Computed values

When Hf_Si in beta-Si3N4 (charge -1, spin 1/2, about Cs symmetry, nucleus: Si with 4 N at 1.67 to 1.74 Å, 3.24 Å from the atom with the most spin) is calculated with r2SCAN on HSE06 geometries, the net spin on the atom (in its Voronoi cell) is 0.003 electrons.

We ran HSE06 on r2SCAN geometries on an O atom (bonded to 2 In, 1 Ga and 1 Zn at 1.93 to 2.26 Å) in amorphous InGaZnO4 of low density (5.24 g/cm³) (defect-free, quenched sample 5) (remark: such values missed their lab check; a learned potential made the glass) and found that its quadrupole coupling C_Q of ¹⁷O is 2.41 MHz.

When HCl-induced Ge–F bond rupture in Ge(OH)3-F in aqueous media (with 3 extra water molecules treated explicitly, 1 mol L⁻¹ preassembled etchant, via an associative pathway) is calculated with DLPNO-CCSD(T)/CBS//B3LYP-D4 plus ωB97M-V/SMD solvation (remark: this method missed its lab check), the Gibbs energy barrier at 25 °C (largest rise from the reactants or any minimum reached first) is 35.6 kJ/mol and the log10 of the Eyring rate per bond in s⁻¹ (25 °C, 1 mol/L of preassociated etchant) is 6.6.

When an O atom (in O2Ru; bonded to Ru) of reacted RuO4 (split into O2Ru (on Ru) and 2 × O (on Ru)) on pristine Ru(0001) (areal coverage of 0.99 per square nanometer) is calculated with r2SCAN ΔSCF on r2SCAN+rVV10 geometries (remark: its lab check passed, but had no case like this; other products may be lower), the core-level O 1s binding energy (from the Fermi level, calibrated to one measured line) is 529.27 eV.

When a stack of amorphous Al2O3 between Mo(110) electrodes with 6.2 extra O atoms/nm² (IF1) is calculated with PBEsol (remark: one small model of the interface; the same calculation in HSE06 failed its lab check), the electron barrier from the Fermi level to the oxide's CBM is 1.01 eV.

When the gas-phase dissociative electron attachment e⁻ + SiMe2(tBu) → SiMe(tBu)⁻ + CH3 is calculated with r2SCAN-D4//ωB97X-D3(BJ) (remark: not checked against measurements), the thermochemical threshold energy at 0 K is 1.98 eV.

We ran PBEsol on polar orthorhombic (Pca21) ZrO2 with Tm on 12.5% of the cation sites and compensating vacancies on 3.12% of the O sites (stress-free, one quasi-random Zr28Tm4O62 cell) (remark: not checked against measurements) and found that its mean optical permittivity is 5.32.

We ran ωB97X-D3(BJ) on gaseous CH3CF=CH2 (name: 2-fluoropropene) and found that its shortest C-H bond length is 1.081 Å, its longest C-H bond length is 1.093 Å, its shortest C-C bond length is 1.321 Å, its longest C-C bond length is 1.490 Å and its C-F bond length is 1.356 Å.

When H atom transfer from adsorbed SiHI to the Si-terminated NiSi2(111) surface, leaving SiI* is calculated with r2SCAN+rVV10//rev-vdW-DF2 (remark: not checked against measurements), the reaction energy (each species adsorbed separately) is -0.22 eV.

We ran r2SCAN+rVV10 on Ru_In in indium aluminum arsenide In3AlAs4 in P-43m, No. 215 (alloy with ordered site occupancies) and found that its Bader charge of the Ru atom (defect charge +1) is 0.16 e.

When gaseous HfCp(NH2)3 (name: triamido(cyclopentadienyl)hafnium) is calculated with ωB97M-V//ωB97X-D3(BJ), the change in the cation's energy on relaxing from the neutral's geometry is -0.70 eV.

When an isolated K⁰–Nb⁰ atom pair (b = 0 trajectory on the lowest electronic state found, as a function of relative translational energy) is calculated with scalar-relativistic ωB97M-V (remark: not checked against measurements), the distance of closest approach (at 1 eV) is 2.193 Å, the distance of closest approach (at 3 eV) is 1.931 Å, the distance of closest approach (at 10 eV) is 1.643 Å, the distance of closest approach (at 30 eV) is 1.368 Å, the distance of closest approach (at 100 eV) is 1.062 Å and the distance of closest approach (at 300 eV) is 0.812 Å.

When a suspended (111)-oriented film, 1.19 nm in thickness, of W in Im-3m, No. 229 (decomposed using atomic-sphere projections, conduction along [10-1] at 300 K, film of 13 atomic planes) is calculated with r2SCAN, the share of the ballistic conductance (layer 7 from the top) is 3.6 %.

We ran CCSD(T) with measured sublimation enthalpies and rev-vdW-DF2's formation energy of the solid on the reaction 5 TaF5(g) + 37/4 SiHCl3(g) + 37/4 H2(g) → Ta5Si3(s) + 25/4 SiF4(g) + 111/4 HCl(g) and found that its reaction enthalpy at 298 K is 7.88 eV.

We ran r2SCAN on chlorine substituting for oxygen in amorphous indium gallium zinc oxide (In:Ga:Zn = 5:1:3) (O site, original bond lengths Zn–O 1.99 Å, In–O 2.08 Å, Zn–O 2.12 Å, In–O 2.19 Å) (remark: a learned potential made the glass; not checked against measurements; one site in one model; may include the glass's own relaxation; in a larger cell the conduction band may take its electrons; includes a lasting rearrangement of the glass) and found that its transition level below conduction band (+1/-1) is -1.30 eV.

When the reaction O-HfCl3* + H2O → O-HfCl2(OH)* + HCl (co-reactant's ligand exchange; following O-H* + HfCl4 → O-HfCl3* + HCl; the grafted Hf is bonded to one O and two OH of the surface) on hydroxylated α-Al2O3(0001), with 15.3 bridging OH per nm² (1.37 nm² cell) is calculated with r2SCAN+rVV10, the zero-point correction to the activation barrier (from the adsorbed state) is -0.14 eV, the zero-point correction to the transition-state energy (relative to the separated reactants) is -0.05 eV, the zero-point correction to the adsorption energy before reaction is 0.09 eV and the zero-point correction to the reaction energy (from the separated reactants to the separated products) is -0.08 eV.

When the surface dissociation step AlHI2* + * → AlI2* + H* on Al/Sc-terminated Al3Sc(111) is calculated with r2SCAN+rVV10//rev-vdW-DF2 (remark: this method puts whole depositions too far uphill), the reaction energy (each species adsorbed separately) is -0.22 eV.

When an In atom (bonded to 5 O at 2.07 to 2.17 Å) in amorphous In-Ga-Zn-O (In:Ga:Zn = 4:2:3) (defect-free, melt-quenched sample 3) is calculated with r2SCAN with semicore states (remark: such values missed their lab check, which had only other elements; a learned potential made the glass), the quadrupole coupling C_Q of ¹¹⁵In is -281 MHz.

When adsorbed CHCHC on Al-terminated Al3Ta(110) is calculated with rev-vdW-DF2, the net Bader charge on the adsorbate is -2.74 e, the work function change on adsorption (one adsorbate per 1.4 nm²) is 0.03 eV and the highest harmonic wavenumber of the adsorbate is 2959 cm-1.

When the gas-phase reaction Zr(NHtBu)4 → Zr(NH2)(NHtBu)3 + Me2C=CH2 is calculated with transition-state theory on r2SCAN-D4//PBE0-D3(BJ) (remark: not checked against measurements), the log10 of the high-pressure rate constant in s⁻¹ (200 °C) is -15.8, the log10 of the high-pressure rate constant in s⁻¹ (300 °C) is -10.7 and the log10 of the high-pressure rate constant in s⁻¹ (400 °C) is -7.1.

We ran r2SCAN-D4//PBE0-D3(BJ) on the gas-phase reaction InCl3(thf) → InCl3 + THF (thf: tetrahydrofuran) (remark: this method missed its lab check) and found that its bond dissociation enthalpy at 298 K is 110.0 kJ/mol.

We ran PBE0-D3(BJ)//ωB97X-D3(BJ) on the gas-phase dissociative ionization e⁻ + GeCl(OEt) → Ge(OEt)⁺ + Cl + 2 e⁻ (remark: not checked against measurements) and found that its thermochemical threshold energy at 0 K is 10.72 eV.

We ran r2SCAN-D4//ωB97X-D3(BJ) on the gas-phase dissociation Rh(iPr-amd)(CO) → Rh(iPr-amd) + CO (iPr-amd: N,N'-diisopropylacetamidinato) (remark: not checked against measurements; a ground state's spin is unsure) and found that its bond dissociation energy at 0 K is 2.81 eV.

When gaseous Al(NMe2)3 (name: tris(dimethylamido)aluminium) is calculated with ωB97M-V//ωB97X-D3(BJ) (remark: the ion is at best metastable), the Al 3p share of the extra electron's orbital in the relaxed anion is 46 %, the Al 3s share of the extra electron's orbital in the relaxed anion is 19 %, the N 2p share of the extra electron's orbital in the relaxed anion is 13 %, the C 2p share of the extra electron's orbital in the relaxed anion is 4 %, the share of the extra electron's orbital in the relaxed anion that lies outside the free atoms' occupied shells is 11 % and the root-mean-square radius of the extra electron's orbital in the relaxed anion is 2.5 Å.

We ran HSE06 (partly with r2SCAN force constants) + T-matrix and Boltzmann transport on Ta_C in 4H-SiC in P63mc, No. 186 (polytype 4H, site C(k), defect charge +1, Ta off-site after relaxation, defect density 1e20 cm^-3, scattering by free carriers excluded, direction-averaged) (remark: the same calculation in r2SCAN missed its lab check on dopants that give free carriers; from a small supercell, whose images affect the defect strongly) and found that its lattice thermal conductivity at 300 K (with only the defect's mass change) is 139 W/(m K).

We ran transition-state theory on optB88-vdW//r2SCAN+rVV10 on ethanol adsorbed on bare Cu(111) surface (0.88 nm² of surface per supercell) (remark: not checked against measurements) and found that its Arrhenius activation energy of molecular desorption (250 °C) is 0.44 eV, its log10 of the rate constant of molecular desorption in s⁻¹ (150 °C) is 10.6, its log10 of the rate constant of molecular desorption in s⁻¹ (250 °C) is 11.7, its log10 of the rate constant of molecular desorption in s⁻¹ (350 °C) is 12.3 and its log10 of the rate constant of molecular desorption in s⁻¹ (450 °C) is 12.8.

We ran scalar-relativistic MP2 on an isolated pair of neutral K and Ba atoms (lowest electronic state found, spin-unrestricted) (remark: unlike r2SCAN's) and found that its net number of unpaired spins (1 Å apart) is 1 and its net number of unpaired spins (1.4 Å apart) is 1.

We ran rev-vdW-DF2 on Al(CH3CH(CH2)CH3)(acac)* → Al(CH3CH(CH2)CH3)* + acac* on Al/Rh-terminated RhAl(110) (acac: acetylacetonate) (remark: this method missed its lab check; no saddle was found on the path) and found that its energy of the proposed path's top above the adsorbed reactant is 1.27 eV.

When the PCl + F⁻ channel of DEA to gaseous PFCl is calculated with r2SCAN-D4//ωB97X-D3(BJ) (remark: not checked against measurements), the thermochemical threshold energy at 0 K is 1.55 eV.

When an adatom of H on free-standing monolayer MoS2 (2H) under 2% biaxial compression is calculated with dielectric-dependent range-separated hybrid r2SCAN, the highest stable charge is 1 e and the lowest stable charge is -1 e.

When the reaction 3/4 WSi2(s) + WCl6(g) → 7/4 W(s) + 3/2 SiCl4(g) is calculated with r2SCAN+rVV10//rev-vdW-DF2 (remark: this method missed its lab check, putting depositions too far uphill), the electronic reaction energy is -2.82 eV, the reaction free energy with each gas at 1 bar (200 °C) is -3.24 eV, the reaction free energy with each gas at 1 bar (300 °C) is -3.32 eV and the reaction free energy with each gas at 1 bar (400 °C) is -3.40 eV.

We ran ωB97M-V//ωB97X-D3(BJ) on gaseous CH3CH2NHCH2CH2 (remark: not checked against measurements) and found that its adiabatic ionization energy (the cation is rearranged) is 4.72 eV.